DFT results

transition-state theory on HSE06-D3(BJ)//r²SCAN+rVV10 (no better than guessing on published processes) run on Si(100)-(2×1), with one OH and one H on each dimer, and every OH on the same side of the row versus methylated amorphous SiO2 (a model of SiOCH), with 2.8 Si-CH3 and 1.4 OH per nm², initial uptake of bis(ethylcyclopentadienyl)ruthenium after the inhibitor (dimethylamino)trimethylsilane (100 Pa; a full layer wherever it stays), precursor at 10 Pa (remark: r2SCAN+rVV10 missed its lab check on sticking probabilities; first steps on ideal surfaces, not a film's selectivity; one patch of a glass that a learned potential made; the slab may have a lower form; this approach missed its lab check on selectivity; uptake on hydroxylated Si may be too low) finished: log10 of the uptake rate on hydroxylated Si over that on SiOCH (150 °C) = -53.7, log10 of the uptake rate on hydroxylated Si over that on SiOCH (250 °C) = -44.7, log10 of the uptake rate on hydroxylated Si over that on SiOCH (350 °C) = -38.1